{"formula": "pyrochlore Y2Ge2O7", "sg": "Fd-3m", "xc": "G0W0@r2SCAN (with r2SCAN's spin-orbit coupling added)", "calculated smallest direct gap from G0W0 with spin-orbit coupling [eV]": 5.99, "calculated energy of the minimum direct gap above Eg in G₀W₀ with SO coupling [eV]": 0.15}
{"formula": "K1 La4 O4 Te3 Tl1", "sg": "C2/m", "xc": "r2SCAN", "elastic shear modulus [GPa]": 23, "modulus of elasticity in tension [GPa]": 57}
{"formula": "Al1 Cu1 P4 Si2", "sg": "Pc", "xc": "HISS", "band gap calculated with HISS [eV]": 2.12, "calculated excess of the smallest direct bandgap over the fundamental bandgap at the HISS level [eV]": 0.12}
{"formula": "Al1 Ge2 Hf3 La1 O18 Sr5", "sg": "P2₁/m", "xc": "r2SCAN", "magnetization M [μ_B/atom]": 0.00}
{"formula": "Cs2 Cu6 S5 (107) surface", "sg": "I4/mmm", "xc": "r2SCAN", "vacuum work function [eV]": 4.16}
{"formula": "C8 Mo2 N7 Pt1 Ta8 W6", "sg": "P-6m2", "xc": "PBEsol", "heat of formation [eV per atom]": -0.72}
{"formula": "C2 Hf1 N2 Nb1 Sc2", "sg": "Cmmm", "xc": "r2SCAN", "density [g/cm^3]": 7.42, "energy relative to the most stable decomposition products [meV per atom]": 48, "cohesive energy (E_coh) [eV per atom]": 7.19, "D(EF) [per eV per atom]": 0.18}
{"formula": "Al1 O4 V2", "sg": "P2₁/m", "xc": "r2SCAN", "maximum magnetic moment on an individual atom [μ_B]": 2.00, "saturation magnetisation μ_0M_s [T]": 0.00, "energy of the lowest non-ferromagnetic order relative to the ferromagnetic state [meV per magnetic atom]": -147}
{"formula": "MgBeSi2N4", "sg": "Pc", "case": "(230) surface", "xc": "r2SCAN", "remark": "may be polar", "E_surf [J/m^2]": 2.41}
{"formula": "Cs2Ba2Zn3P4", "sg": "P-3m1", "xc": "r2SCAN", "mean atomic volume [Å³/atom]": 29.2}
{"formula": "h-MgO (0001) surface", "sg": "P6₃/mmc", "xc": "r2SCAN", "VBM depth below vacuum [eV]": 5.72, "measured": "MgO (Fm-3m): ionisation energy = 9.1 eV (UPS)"}
{"formula": "cubic Ba₂CaWO₆", "xc": "r2SCAN", "elastic shear modulus [GPa]": 71, "modulus of elasticity in tension [GPa]": 179}
{"formula": "Ge1 Lu2 O5", "sg": "C2/c", "xc": "r2SCAN", "density [g/cm^3]": 7.73, "energy relative to the most stable decomposition products [meV per atom]": 19, "cohesive energy (E_coh) [eV per atom]": 6.48}
{"formula": "Cu3 P1 S4", "sg": "Pmn2₁", "case": "hydrogen at an interstitial site", "xc": "r2SCAN, against HSE06's band edges", "donor energy level below the bottom of the conduction band [eV]": 1.14, "acceptor CTL w.r.t. VBM [eV]": 1.10, "depth of the defect's deepest level from the nearer band edge [eV]": 1.10, "formation energy of H_i⁺ at the VBM [eV]": 0.95}
{"formula": "NiCo2MnNb2O9", "sg": "P-3", "xc": "HSE06", "calculated bandgap energy [eV]": 2.89}
{"formula": "Ge2TeSe", "sg": "P63mc", "xc": "r2SCAN+rVV10", "elastic shear modulus [GPa]": 22, "modulus of elasticity in tension [GPa]": 53}
{"formula": "Bi4MgS7", "sg": "C2/m", "xc": "GLLB-SC", "calculated difference between the direct and fundamental band gaps (GLLB-SC) [eV]": 0.00}
{"formula": "Ga2 Na1 Pt1 (011) surface", "sg": "Pnma", "xc": "r2SCAN+rVV10", "E_surf [J/m^2]": 0.93}
{"formula": "Rh3 Sc4 Sn1 (001) surface", "sg": "P4/mmm", "xc": "RPBE", "RPBE ΔE_ads(*N) [eV]": -2.61}
{"formula": "Hf1 Mo7", "sg": "C2/m", "xc": "r2SCAN", "heat of formation [eV per atom]": -0.03}
{"formula": "Al2 Hf8 In2 N5", "sg": "R-3m", "xc": "r2SCAN", "density [g/cm^3]": 11.29, "energy relative to the most stable decomposition products [meV per atom]": 67, "cohesive energy (E_coh) [eV per atom]": 6.34, "D(EF) [per eV per atom]": 0.24}
{"formula": "Hf4 N2 Zn1", "sg": "Cmcm", "xc": "r2SCAN", "elastic shear modulus [GPa]": 119, "modulus of elasticity in tension [GPa]": 297}
{"formula": "Mg9 Mo3 O16", "sg": "P2", "xc": "r2SCAN+U", "remark": "the magnetic order is undecided", "maximum magnetic moment on an individual atom [μ_B]": 1.08, "saturation magnetisation μ_0M_s [T]": 0.00, "energy of the lowest non-ferromagnetic order relative to the ferromagnetic state [meV per magnetic atom]": -6}
{"formula": "Cd5 Mg2 Sb2 Te4", "sg": "C2/c", "xc": "r2SCAN+rVV10", "density [g/cm^3]": 5.37, "energy relative to the most stable decomposition products [meV per atom]": 18, "cohesive energy (E_coh) [eV per atom]": 2.47}
{"formula": "Hf2Ta2Ni4ZnSn3", "sg": "P-42m", "case": "neutral Ni vacancy", "xc": "r2SCAN", "M_tot(with vacancy) − M_tot(pristine) [μ_B]": 0.00}
{"formula": "As2 Au2 Ca2 Tb1 (0001) surface", "sg": "R-3m", "xc": "r2SCAN", "E_surf [J/m^2]": 0.41}
{"formula": "InAsO4", "sg": "Cmcm", "xc": "r2SCAN", "ε∞ (r2SCAN)": 3.44}
{"formula": "AgAlSnSe4", "sg": "I-4", "case": "Be on Al's site", "xc": "r2SCAN, against HSE06's band edges", "donor energy level below the bottom of the conduction band [eV]": 1.67, "acceptor CTL w.r.t. VBM [eV]": 0.37, "depth of the defect's deepest level from the nearer band edge [eV]": 0.37, "peak emission energy Eem of the defect [eV]": 1.74, "classical energy barrier to non-radiative capture at the defect [eV]": 9.53}
{"formula": "alpha-Tb₂S₃", "xc": "HSE06", "heat of formation [eV per atom]": -2.31}
{"formula": "Ce2 Y1", "sg": "P6/mmm", "xc": "r2SCAN", "maximum magnetic moment on an individual atom [μ_B]": 1.06, "saturation magnetisation μ_0M_s [T]": 0.37, "abs((N_↑ − N_↓)/(N_↑ + N_↓)) at EF [%]": 7, "energy of the lowest non-ferromagnetic order relative to the ferromagnetic state [meV per magnetic atom]": 17.4}
{"formula": "Ho1 Pt1", "sg": "Pnma", "xc": "r2SCAN", "mean atomic volume [Å³/atom]": 21.4}
{"formula": "Ag1 Rh1 S2", "sg": "P6₃/mmc", "xc": "r2SCAN+rVV10", "heat of formation [eV per atom]": -0.45}